DFT results

At the PBEsol level, the (010) CuAu5 surface [Amm2] (4.3 Å thick film) shows a surface energy of 1.28 J/m².
At the PET-OMat-S (machine-learned potential) level, the (110) CuAg9 surface [Pmmm] (4.6 Å thick film) shows a surface energy of 0.73 J/m².
According to AM05, the (100) surface of BaRu2Ge2 [Fddd] (6.3 Å film) (remark: doubtful: it includes the strain energy of another functional's geometry) has a surface energy of 1.43 J/m².
According to PBEsol, the (001) surface of Pd3Ag8 [C2/m] (9.8 Å film) has a surface energy of 1.52 J/m².
According to r2SCAN+rVV10, the (10-11) W3Te4 surface [R-3] (14.1 Å thick film) (remark: doubtful: it includes the strain energy of another functional's geometry) has a surface energy of 0.44 J/m².
At the HSE06 level, the (110) SrGeF6 surface [Fm-3m] (5.9 Å thick film) shows a surface energy of 0.49 J/m².
At the HISS level, the (010) surface of CsKC2 [Pnma] (14.6 Å film) (remark: doubtful: it includes the strain energy of another functional's geometry) shows a surface energy of 0.26 J/m².
According to HSE06, the (100) SnAg2 surface [I4/mmm] (9.1 Å thick film) (remark: doubtful: it includes the strain energy of another functional's geometry) has a surface energy of 0.62 J/m².